Simulation summary

Within r²SCAN, a (21-1) slab of monoclinic Ti3VMo in P2_1/m is found to have a surface energy of 2.33 J/m².
A (110) slab of cubic ZnMn2Se4 in Fd-3m was studied in r²SCAN, where its surface energy equals 0.53 J/m².
A (021) slab of orthorhombic WMo in Cmmm was studied in r²SCAN, where its surface energy equals 3.73 J/m².
Within r²SCAN+rVV10, the (10-2) surface of LiSiF5 in P-1 is found to have a surface energy of 0.50 J/m².
The (10-10) surface of Ni15CuSi24 in P3m1 (no spin) was studied in r²SCAN, where its surface energy equals 1.58 J/m².
Within GGA-PBEsol, a (101) slab of tetragonal SnGe2Si in I-42d is found to have a surface energy of 0.96 J/m².
A (11-20) slab of hexagonal NdVGe3 in P6_3/mmc was studied in r²SCAN, where its surface energy equals 1.23 J/m².
A (11-20) slab of rhombohedral BiAlO3 in R3c was studied in r²SCAN+rVV10 (remark: perhaps lowered by a distortion), where its surface energy equals 1.27 J/m².